Computed values

rhombohedral La1 Mg2 Ni9 (R-3m, No. 166), neutral missing Mg atom (v_{Mg}), 36-atom supercell | HSE | DOS near E_F (about ±0.4 eV): 0.329 states/eV per atom | electron spin polarization in an energy window around E_F: -25.77 % | net μ_spin per cell: 10.18 μ_B | largest on-site spin moment: 0.707 μ_B
tetragonal ordered InAs0.5Sb0.5 (P4/nmm, No. 129), (1 0 0) slab, 8.5-Å-thick slab | r²SCAN+D3(BJ) | electron work function: 4.54 eV